SOGGA run on PdCuSn in P4/nmm finished: density of states within about 0.2 eV of the Fermi level = 0.426 states/eV per atom
LAK run on MnP-type IrSi in Pnma, +4.5% uniaxial strain along [010] finished: calculated band gap = 0.00 eV
r²SCAN run on cubic GaN, uniaxially strained by +1.6% along [110], zero transverse strain finished: mean electron mass = 0.16 electron masses [experimental value: unstrained GaN (zincblende, F-43m): electron mass 0.15 m_e]
MACE-MPA-0 (machine-learned potential) run on Ge2Si7C in Imm2, +1.5% shear strain between [010] and [100] finished: energy relative to the unstrained cell = 0.371 meV/atom, shear stress = 0.424 GPa